First-principles data

r²SCAN run on Hf₃O₃N₂ (Cm) (remark: signs depend on the cell's orientation) finished: piezoelectric strain coefficient d11 = -0.2 pC/N, piezoelectric strain coefficient d12 = 0.3 pC/N, piezoelectric strain coefficient d13 = 0.6 pC/N, piezoelectric strain coefficient d15 = 0.5 pC/N, piezoelectric strain coefficient d24 = 1.2 pC/N, piezoelectric strain coefficient d26 = 1.7 pC/N
r²SCAN run on InAl3N4 (Cm) (remark: signs depend on the cell's orientation) finished: piezoelectric strain coefficient d11 = 1.5 pC/N, piezoelectric strain coefficient d12 = -1.2 pC/N, piezoelectric strain coefficient d13 = -0.3 pC/N, piezoelectric strain coefficient d15 = 7.0 pC/N, piezoelectric strain coefficient d24 = -4.7 pC/N, piezoelectric strain coefficient d26 = -2.2 pC/N